{"formula": "SiO2/Si(001) (model 3)", "case": "Si atom (bonded to 1 F at 1.61 Å and 3 Si at 2.36 to 2.42 Å; bonded to the added F; 0.8 Å into the Si from the interface) at a Si dangling bond (backed by three Si) with added F (charge 0; 0.1 Å into the Si from the interface) in a stack", "xc": "HSE06 ΔSCF", "remark": "atoms' shifts narrowly missed their lab check; one small model of the interface; the frozen core made Si's shifts 12% too large in test molecules", "core-level Si 2p binding-energy shift (relative to the mean line inside the Si without the defect) [eV]": 1.24}
{"formula": "Si-I", "case": "substitutional gallium adjacent to substitutional indium, charge 0, atom: Si with 3 Si at 2.32 to 2.36 Å and 1 In at 2.51 Å, 2.5 Å from the defect", "xc": "HSE06 ΔSCF on r2SCAN geometries", "remark": "such values missed their lab check; one k-point can split like atoms by about 0.3 eV; the frozen core may make Si's shifts 10 to 20% too large", "core-level Si 2p binding-energy shift (relative to the perfect crystal) [eV]": -0.40}
{"formula": "alpha-quartz SiO2", "case": "arsenic on the silicon site adjacent to a silicon monovacancy, charge -3, atom: Si with 5 O at 1.63 to 1.83 Å, 1.8 Å from the defect", "xc": "PBEsol ΔSCF on r2SCAN geometries", "remark": "such values missed their lab check; an unsure alignment; the frozen core may make Si's shifts 10 to 20% too large", "core-level Si 2p binding-energy shift (relative to the perfect crystal) [eV]": -2.34}
{"formula": "4H-SiC(11-20) with an overlayer of SiO2", "case": "Si atom (bonded to 3 C at 1.75 to 1.82 Å; 0.0 Å from the defect's centre; 1.1 Å into the 4H-SiC from the interface) at a Si dangling bond (backed by three C) (charge +1; 1.1 Å into the 4H-SiC from the interface) in a stack", "xc": "HSE06 ΔSCF", "remark": "atoms' shifts narrowly missed their lab check; one small model of the interface; the frozen core made Si's shifts 12% too large in test molecules", "core-level Si 2p binding-energy shift (relative to the mean line inside the 4H-SiC without the defect) [eV]": 1.24}